Q: What does r2SCAN+SOC give for electron carriers in lithium orthothiostannate (space group Pnma, no. 62)?
A: The Seebeck coefficient at 600 K (doping 1e+18 per cm³) is -693 μV/K, the Seebeck coefficient at 600 K (doping 1e+19 per cm³) is -495 μV/K, the Seebeck coefficient at 600 K (doping 1e+20 per cm³) is -297 μV/K and the Seebeck coefficient at 600 K (doping 1e+21 per cm³) is -97 μV/K.

Q: What does r2SCAN+SOC give for electron carriers in sulvanite-type copper vanadium telluride (remark: The undoped crystal's own electrons and holes change the coefficient by 10 μV/K or more up to 10¹⁹ per cm³ at 600 K and up to 10²⁰ at 900 K, and the second set's often at heavier doping and lower temperature too. Those values, of which some even have their sign reversed, hang on the gap, and on giving electrons and holes the same relaxation time. r2SCAN usually makes a gap too narrow. HSE06 gives these bands a gap of 1.00 eV)?
A: The Seebeck coefficient at 600 K (doping 1e+18 per cm³) is -114 μV/K, the Seebeck coefficient at 600 K (doping 1e+19 per cm³) is -596 μV/K, the Seebeck coefficient at 600 K (doping 1e+20 per cm³) is -416 μV/K and the Seebeck coefficient at 600 K (doping 1e+21 per cm³) is -221 μV/K.

Q: What does r2SCAN+SOC give for electron carriers in Sb2TeS2 (space group R-3m, no. 166) (remark: The undoped crystal's own electrons and holes change the coefficient by 10 μV/K or more up to 10¹⁹ per cm³ at 900 K, and the second set's often at heavier doping and lower temperature too. Those values hang on the gap, and on giving electrons and holes the same relaxation time. r2SCAN usually makes a gap too narrow. HSE06 gives these bands a gap of 1.08 eV)?
A: The Seebeck coefficient at 600 K (doping 1e+18 per cm³) is -582 μV/K, the Seebeck coefficient at 600 K (doping 1e+19 per cm³) is -388 μV/K, the Seebeck coefficient at 600 K (doping 1e+20 per cm³) is -205 μV/K and the Seebeck coefficient at 600 K (doping 1e+21 per cm³) is -95 μV/K.

Task: estimate the HSE06+SOC result for holes in the valence band of alpha-BaZrP2O8 (space group C2/m, no. 12).
Answer: Seebeck coefficient at 600 K (doping 1e+18 per cm³) 787 μV/K, Seebeck coefficient at 600 K (doping 1e+19 per cm³) 589 μV/K, Seebeck coefficient at 600 K (doping 1e+20 per cm³) 391 μV/K and Seebeck coefficient at 600 K (doping 1e+21 per cm³) 196 μV/K

Q: What does HSE06+SOC give for electron carriers in Sn7TiO16 (space group Immm, no. 71)?
A: The Seebeck coefficient at 600 K (doping 1e+18 per cm³) is -421 μV/K, the Seebeck coefficient at 600 K (doping 1e+19 per cm³) is -230 μV/K and the Seebeck coefficient at 600 K (doping 1e+20 per cm³) is -88 μV/K.

Q: What does r2SCAN+SOC give for electron carriers in NbBaF7 (space group P2_1/m, no. 11) (remark: The electrons are so heavy that they may hop rather than move in bands, which the calculation assumes)?
A: The Seebeck coefficient at 600 K (doping 1e+18 per cm³) is -841 μV/K, the Seebeck coefficient at 600 K (doping 1e+19 per cm³) is -643 μV/K, the Seebeck coefficient at 600 K (doping 1e+20 per cm³) is -444 μV/K and the Seebeck coefficient at 600 K (doping 1e+21 per cm³) is -244 μV/K.

Q: What does DFT-HSE06 give for electron carriers in samarium(III) nitride (space group Fm-3m, no. 225)?
A: The Seebeck coefficient at 600 K (doping 1e+18 per cm³) is -498 μV/K, the Seebeck coefficient at 600 K (doping 1e+19 per cm³) is -310 μV/K and the Seebeck coefficient at 600 K (doping 1e+20 per cm³) is -135 μV/K.

Task: estimate the r2SCAN+SOC result for holes in the valence band of ordered BaTe0.75Se0.25 (space group Cmmm, no. 65).
Answer: Seebeck coefficient at 600 K (doping 1e+18 per cm³) 597 μV/K, Seebeck coefficient at 600 K (doping 1e+19 per cm³) 400 μV/K, Seebeck coefficient at 600 K (doping 1e+20 per cm³) 214 μV/K and Seebeck coefficient at 600 K (doping 1e+21 per cm³) 88 μV/K

Q: What does r2SCAN+SOC give for holes in the valence band of ordered Mg0.5Zn0.5S (space group Cm, no. 8)?
A: The Seebeck coefficient at 600 K (doping 1e+18 per cm³) is 732 μV/K, the Seebeck coefficient at 600 K (doping 1e+19 per cm³) is 534 μV/K, the Seebeck coefficient at 600 K (doping 1e+20 per cm³) is 338 μV/K and the Seebeck coefficient at 600 K (doping 1e+21 per cm³) is 155 μV/K.

Q: What does HSE06+SOC give for electron carriers in CuAg3S2 (space group I4_1/a, no. 88)?
A: The Seebeck coefficient at 600 K (doping 1e+18 per cm³) is -553 μV/K, the Seebeck coefficient at 600 K (doping 1e+19 per cm³) is -360 μV/K, the Seebeck coefficient at 600 K (doping 1e+20 per cm³) is -193 μV/K and the Seebeck coefficient at 600 K (doping 1e+21 per cm³) is -59 μV/K.

Task: estimate the HSE06+SOC result for holes in the valence band of ScCuTe2 (space group C2/m, no. 12).
Answer: Seebeck coefficient at 600 K (doping 1e+18 per cm³) 375 μV/K, Seebeck coefficient at 600 K (doping 1e+19 per cm³) 280 μV/K and Seebeck coefficient at 600 K (doping 1e+20 per cm³) 130 μV/K

Q: What does r2SCAN+SOC give for holes in the valence band of ScCuBaTe3 (space group Cmcm, no. 63) (remark: The undoped crystal's own electrons and holes change the coefficient by 10 μV/K or more up to 10¹⁹ per cm³ at 600 K and up to 10¹⁹ at 900 K, and the second set's often at heavier doping and lower temperature too. Those values hang on the gap, and on giving electrons and holes the same relaxation time. r2SCAN usually makes a gap too narrow. HSE06 gives these bands a gap of 0.60 eV)?
A: The Seebeck coefficient at 600 K (doping 1e+18 per cm³) is 120 μV/K, the Seebeck coefficient at 600 K (doping 1e+19 per cm³) is 244 μV/K, the Seebeck coefficient at 600 K (doping 1e+20 per cm³) is 130 μV/K and the Seebeck coefficient at 600 K (doping 1e+21 per cm³) is 40 μV/K.